Simulation summary

triclinic BaMg7Zn24O32 [P1, triclinic] by r2SCANh -> volume 12.0 Å³ per atom
NiAs-type TiSb [P63/mmc], (20-23) surface by r2SCAN -> work function 4.24 eV
triclinic SrGe7P10 [P1, triclinic] by r2SCAN -> energy of formation -0.15 eV per atom
Sillén X1 phase BaBiO2Br by r2SCAN -> energy of formation -2.15 eV per atom
Sr6Ga3O [Cmc21] by r2SCAN -> largest atomic moment 0.39 μB, magnetisation 0.00 T, size of the spin polarisation at Fermi level 0.00 %, lead of parallel spins over the best other order -22 meV per magnetic atom
rhombohedral GaAl7O12 [R-3, rhombohedral], Cu at an interstitial site by r2SCAN, against HSE06's band edges -> defect's donor level, below the conduction-band bottom 0.98 eV, defect's deepest level, from the nearer band edge 2.96 eV, defect's acceptor level, above the valence-band top 6.49 eV
orthorhombic KCu2TaSe4 [Ama2, orthorhombic] by r2SCAN+rVV10 -> density 5.43 g/cm³, energy above competing phases -2 meV/atom, cohesive energy 4.36 eV/atom
Mg4VO5 [I4/m] by r2SCAN+U -> density 3.99 g/cm³, energy above competing phases 12 meV/atom